Oxygen substituting for fluorine (OF) in tetragonal magnesium difluoride was studied in DD-RSH-CAM, where its distance from the O atom to its nearest neighbour, Mg (charge +1) equals 2.15 Å, its displacement of the O atom from the lattice site (charge +1) equals 0.42 Å, its distance from the O atom to its nearest neighbour, Mg (charge 0) equals 2.03 Å, its displacement of the O atom from the lattice site (charge 0) equals 0.02 Å, its distance from the O atom to its nearest neighbour, Mg (charge -1) equals 1.85 Å and its displacement of the O atom from the lattice site (charge -1) equals 0.01 Å.